Computed values

crystal; case; theory; remark; result
V_O–N complex near the a-ZrO2/a-Al2O3 interface; 0.1 Å into the amorphous Al2O3 from interface 1; HSE06; "one site in one model; a metastable level; the defect moves or rebonds away from this site; includes a wider rearrangement of the stack; an unsure charge correction; its depth differs with its charge; this method missed its lab check"; "+5/+4 CTL referenced to the VBM of amorphous ZrO2 2.10 eV; +4/+3 CTL referenced to the VBM of amorphous ZrO2 2.11 eV"
an O vacancy near the interface of amorphous ZrO2 on amorphous SiO2; 4.0 Å into the amorphous ZrO2 from interface 2, at a site bonded to 3 Zr; HISS; "one site in one model; the glass itself may hold the carrier; the same calculation in HSE06 missed its lab check"; 0/-1 CTL referenced to the VBM of amorphous ZrO2 5.44 eV